Simulation summary

Formula	Space group	Case	Theory	Remark	Result
BaSr2MgSi2O8(0001) slab	P-3m1	terminated by half a layer of BaO2 over Si, from the bulk band edges	r2SCAN	-	VBM depth below vacuum 5.91 eV
Na3BP2	P21/c	P interstitial, Δμ at the growth limit of lowest defect ΔHf	r²SCAN with HSE06 band edges	-	defect formation energy of the +3 charge state for EF at the valence band edge 1.51 eV; defect formation energy of the +2 charge state for EF at the valence band edge 1.49 eV; defect formation energy of the +1 charge state for EF at the valence band edge 1.38 eV; defect formation energy of the 0 charge state for EF at the valence band edge 1.74 eV; defect formation energy of the -1 charge state for EF at the valence band edge 2.95 eV; defect formation energy of the -3 charge state for EF at the valence band edge 8.73 eV
Li2W2O7	P-1	Mg replacing Li, Wyckoff position 2i (0.14, 0.5, 0.77)	HSE06	further charges may be stable	E(+/0) - E_VBM 4.15 eV; E_CBM - E(+/0) 0.96 eV
Pd5AuSi	P4/mmm	-	r2SCAN	-	Pd–Si nearest-neighbor distance 2.42 Å; Pd–Au nearest-neighbor distance 2.79 Å
Cu2MoO5(100) slab	C2/m	terminated by 2 O over Cu	r2SCAN	-	surface energy γ 0.60 J m-2
Ba2LaRu0.25Bi0.75O6	P-1	configurationally random alloy	r2SCAN	-	mean atomic volume 16.7 Å^3/atom
alpha-CoV2O6(20-1) slab	C2/m	terminated by O over V	r²SCAN+U	-	Co magnetic moment (topmost sites, within atomic spheres) 2.52 Bohr magnetons
Ga2TeSe4	I4/m	Cl replacing Se	r²SCAN+rVV10 with HSE06 band edges	further charges may be stable	E(+/-) - E_VBM 1.39 eV; E_CBM - E(+/-) 0.81 eV
La3YO6	Ia-3	Cl on O's site, in the growth that favours it most	r²SCAN with HSE06 band edges	further charges may be stable	defect formation energy of the +1 charge state for EF at the valence band edge -2.39 eV
LuCoC(001) slab	P42/mmc	terminated by half a layer of Lu over CoC	r2SCAN	-	surface energy γ 2.36 J m-2
K3PaSn2S6	C2/m	N replacing S, Wyckoff position 4i (0.26, 0, 0.71)	r²SCAN+rVV10 with HSE06 band edges	-	E(0/-) - E_VBM 0.02 eV; E_CBM - E(0/-) 2.04 eV
La2Zr2O7	C2/m	(111) surface, ending in O over O and La	r2SCAN	-	surface energy γ 0.94 J m-2
LaPuO2Br2	P4mm	-	r²SCAN+rVV10	-	ΔHf -3.12 eV/atom
zinc-blende AlN	-	Al interstitial	r²SCAN with HSE06 band edges	further charges may be stable	E(3+/2+) - E_VBM 3.66 eV; E_CBM - E(3+/2+) 0.89 eV; E(2+/+) - E_VBM 4.19 eV; E_CBM - E(2+/+) 0.37 eV; E(+/0) - E_VBM 4.47 eV; E_CBM - E(+/0) 0.08 eV
HfSiO4	-	He_i migration, zircon-type, q=0	HSE06	this method missed its lab check	migration energy along the [0 0 1] direction 0.05 eV
orthorhombic ZrRuP(001) slab	-	terminated by Ru over P	r2SCAN	-	surface energy γ 2.11 J m-2